DFT results

Within r²SCAN+rVV10, the etch step (*O)2SiF2 + CH2F2(g) → (*O)SiF3 + *OCH2F (CH2F2 breaking the Si-O back bond; once the site has reacted with 1 HF) on α-cristobalite SiO2(101) with 4.9 single silanols per nm² (1.63 nm² cell) is found to have an energy of the highest occupied state of the initial slab, referenced to vacuum of -8.20 eV, an E_LUMO − E_vac of the slab before reaction of -1.59 eV and an outward dipole moment of the cell at the TS relative to the unreacted surface of 0.25 e Å.
Within scalar-relativistic r²SCAN, an isolated pair of neutral In and Hf atoms (lowest electronic state found, positive if the Hf end is positive) is found to have a dipole moment μ at an interatomic distance of 0.4 Å of 1.26 D, a dipole moment μ at an interatomic distance of 0.45 Å of 0.71 D, a dipole moment μ at an interatomic distance of 0.5 Å of 2.30 D, a dipole moment μ at an interatomic distance of 0.6 Å of 4.83 D, a dipole moment μ at an interatomic distance of 0.7 Å of 4.64 D and a dipole moment μ at an interatomic distance of 0.8 Å of 3.85 D.
Within rev-vdW-DF2, HCOO(ads) on Mo(110) (1.12 nm² cell) (remark: lies above a mixture of thinner and denser layers in rev-vdW-DF2) is found to have a mean formation energy per adsorbate at 5.3 per nm², referenced to H2O(g), CH4(g) and H2(g) of -0.03 eV and a mean formation energy per adsorbate at 8.9 per nm², referenced to H2O(g), CH4(g) and H2(g) of 0.53 eV.
incoming C atom adsorbed on Ru(0001) with 3.9 O per nm² already on the surface (1.02 nm² cell) was studied in optB88-vdW//rev-vdW-DF2 (remark: the same calculation in rev-vdW-DF2 missed its lab check on clean surfaces), where its ΔE_form (ref. CH4(g) and H2(g)) equals 1.91 eV and its change in adsorbate binding energy from the clean surface (positive = weakened, negative = strengthened) equals 0.76 eV.